Q: What does PBEsol ΔSCF on r2SCAN+rVV10 geometries give for a C atom (in C2H2; bonded to H and C, and to Cl of the surface) of reacted C2H2 (turned into C2H2Cl (with Cl from the slab, on Si)) on silicon (100) surface in the 2×1 reconstruction with one chlorine atom bonded to each dimer atom (coverage 0.85 per nm²) (remark: not checked against measurements; other products may be lower; less sure, as electrons probably drifted into a level that the hole pulls down)?
A: The C 1s binding energy shift relative to the C atom bonded to H and C in gas-phase C2H2 is -0.74 eV.

Task: estimate the PBEsol ΔSCF on r2SCAN+rVV10 geometries result for a C atom (in a molecule with no bond to the surface; bonded to 3 H and C; one of 2 alike) of intact adsorbed Ru(EtCp)2 on β-Si3N4(0001) with 6.0 NH2 and 6.0 NH per nm² (coverage 0.67 per nm²) (remark: not checked against measurements).
Answer: core-level C 1s binding-energy shift (relative to C bonded to 3 H and C in gaseous Ru(EtCp)2) -1.19 eV

Q: What does RPBE ΔSCF on r2SCAN+rVV10 geometries give for a C atom (bonded to 3 H and Si; one of 3 alike) of intact adsorbed SiMe3(NMe2) on bare RuAl(110) (coverage 1.00 per nm²) (remark: not checked against measurements; the hole is probably overscreened in this small cell; a charge-transfer final state, so the main line may lie higher)?
A: The core-level C 1s binding-energy shift (relative to C bonded to 3 H and Si in gaseous SiMe3(NMe2), after adding the adsorbate-free surface's work function) is 0.02 eV.

Q: What does PBEsol ΔSCF on r2SCAN+rVV10 geometries give for a C atom (bonded to H, 2 C and Hf; one of 5 alike) of intact adsorbed HfCp(NMe2)3 on hydroxylated anatase TiO2(001), with 4.7 terminal OH per nm² (coverage 0.78 per nm²) (remark: not checked against measurements; the real surface's full reconstruction is left out; at best metastable, as a reacted form is lower)?
A: The carbon 1s core-electron binding energy shift (ΔCEBE) relative to C bonded to H, 2 C and Hf in tris(dimethylamino)cyclopentadienyl hafnium vapor is 0.24 eV.